When a Si dangling bond (backed by three Si, a centre of the Pb family) near the interface of SiO2 on Si(110) (model 2) (2.2 Å into the Si from interface 2) is calculated with HISS (remark: one site in one model; the same calculation in HSE06 failed its lab check), the ε(+1/0) − E_VBM, Si is 0.32 eV and the ε(0/-1) − E_VBM, Si is 1.17 eV. We ran hybrid DFT (HSE06) on F on O's site next to interstitial H in α-Al2O3 (R-3c) (charge +1, spin 1/2, about C1 symmetry, nucleus: O with 4 Al at 1.87 to 1.97 Å and 1 H at 2.06 Å, 2.06 Å from the atom with the most spin) (remark: this charge is never the stable one) and found that its oxygen-17 hyperfine interaction tensor eigenvalue closest to zero is -26.7 MHz, its oxygen-17 hyperfine interaction tensor eigenvalue with the middle absolute value is -26.7 MHz, its ¹⁷O principal hyperfine coupling constant (largest in magnitude) is -52.7 MHz and its core-polarization contribution to the ¹⁷O isotropic hyperfine coupling constant is 6.40 MHz.